With scalar-relativistic Hartree-Fock, we obtain for an isolated pair of neutral Ru and Sb atoms (lowest electronic state found, relative to the separate atoms) (remark: not checked against measurements) an interaction energy at a separation of 1.4 Å of 51.46 eV, an interaction energy at a separation of 1.5 Å of 34.26 eV, an interaction energy at a separation of 1.6 Å of 22.71 eV, an interaction energy at a separation of 1.8 Å of 9.778 eV, an interaction energy at a separation of 2 Å of 3.966 eV and an interaction energy at a separation of 2.2 Å of 1.341 eV.